First-principles data

Task: estimate the hybrid DFT (HSE06) result for a Ga atom occupying an Al lattice site (GaAl) in Hf₂PtAl₂ (space group #127) (substituted fraction x = 1/16).
Answer: density of states N(E) averaged over approximately EF ± 0.4 eV 0.254 states/eV per atom

Q: What does MS0 give for the (100) surface of BaMgGaSn2 (space group I-4m2) (4.7 Å film) (remark: doubtful: it includes the strain energy of another functional's geometry)?
A: The specific surface energy is 0.66 J/m².

Q: What does HISS give for a slab model of the (001) surface of CaMgS₂ (thickness: approx. 8 Å, indexing: ordered cell, substitution: Mn for outermost Mg)?
A: The VBM depth below vacuum is 5.54 eV.

Q: What does HISS+SOC give for an atomically thin sheet of YHBrI (space group #164) (thickness of 3 layers)?
A: The effective mass of electrons is 1.13 mₑ.

Task: estimate the DFT (PBEsol) result for a Zn atom occupying a Ni lattice site (ZnNi) in PdNi₂S₄ (space group #141) (substituted fraction x = 1/8).
Answer: a 6.781 Å, lattice parameter c 9.600 Å, avg. dopant–NN distance (6 neighbors) 2.407 Å and ΔV/V (per-atom volumes) 1.770 %

Q: What does r²SCAN-L give for an Al atom occupying a Ga lattice site (AlGa) (site 6 of 8) in ordered GaP₀.₈₇₅As₀.₁₂₅ (space group #156) (substituted fraction x = 1/24) (remark: doubtful: it includes the strain energy of another functional's geometry)?
A: The substitutional energy is -0.46 eV.

Q: What does HSE12s give for an atomically thin sheet of ordered MoS₁.₅Te₀.₅ (space group #12) (thickness of 3 layers) (remark: doubtful)?
A: The VBM depth below vacuum is 4.80 eV.

Q: What does WC give for Ga substituting for Mn in RbK2Mn2F7 (space group I4/mmm) (1 in 4) (remark: not the ground state; doubtful: it includes the strain energy of another functional's geometry)?
A: The substitutional energy is 1.15 eV.

Q: What does SevenNet-0 (machine-learned potential) give for HfTa₅Ir₁₀ (space group #10)?
A: The formation energy from the elements is -0.70 eV per atom.

Q: What does DFT (PBEsol) give for Ga substituting for Si in TiSiC2 (space group P3m1) (1 in 9) (remark: doubtful: it relaxed to a cell whose proportions differ from the given one's by over 8%)?
A: The substitutional energy is 2.08 eV.

Task: estimate the MACE-MPA-0+D3(BJ) (machine-learned potential) result for ordered Al₀.₅In₀.₅Se (space group #8).
Answer: volume 27.6 Å3/atom

Task: estimate the hybrid DFT (HSE06) result for a neutral Se interstitial in Pb3SSe2 (space group C2/c) (36-atom cell).
Answer: largest host-atom relaxation distance 1.125 Å